Simulation summary

[DFT-HSE06] MnCo in Pm-3m, +3.6% biaxial strain parallel to (110), zero out-of-plane strain (remark: doubtful): lowest Γ-point phonon frequency excluding acoustic modes (imaginary reported as negative) = 205.5 cm⁻¹
[r²SCAN-L] ScAlGe in Cmcm: N(E) within ~0.2 eV of EF = 0.307 states/eV per atom
[DFT (LDA)] TaNiAs in P-62m (remark: doubtful: it includes the strain energy of another functional's geometry): enthalpy of formation = -0.4 eV per atom
[GLLB-SC] InGaAl2P4 in P-42m: calculated energy band gap = 2.5 eV
[r²SCAN+D3(BJ)] 2H-TaS2, +3% biaxial strain parallel to (0001), zero out-of-plane strain: N(E) within ~0.2 eV of EF = 0.856 states/eV per atom, elastic strain energy = 28.94 meV per atom, mean biaxial stress (tension positive) = 7.609 GPa
[RPA@r²SCAN] AlHfPtPd in F-43m: enthalpy of formation = -1.0 eV per atom
[r²SCAN+D3(BJ)] Sn2SSeTe2 in P3m1, ε_biax = +1% in the (0001) plane: lowest Γ-point phonon frequency excluding acoustic modes (imaginary reported as negative) = 25.05 cm⁻¹
[MACE-MPA-0 (machine-learned potential)] WRh2Al in I4/mmm: V/N = 14 Å³/atom
[DFT-PBEsol] Co4AlIn2Ge in Pmmm, +3% biaxial strain in the (001) plane: N(E) within ~0.2 eV of EF = 0.552 states/eV per atom, spin polarization ratio near the Fermi energy = 26.42 %, max. atomic spin moment ms = 0.633 Bohr magnetons, elastic strain energy = 19.64 meV per atom, mean biaxial stress (tension positive) = 7.480 GPa
[DFT-PBEsol] Cu2Ga2Se3S in C2, at 2 GPa: lowest Γ-point phonon frequency excluding acoustic modes (imaginary reported as negative) = 62.09 cm⁻¹
[r²SCAN+SOC] RbK3Na2P2 in P3m1: CBM effective mass = 0.18 m₀
[DFT-r2SCAN] Ba2OsBiO6 in R-3 (remark: not the ground state): V/N = 15 Å³/atom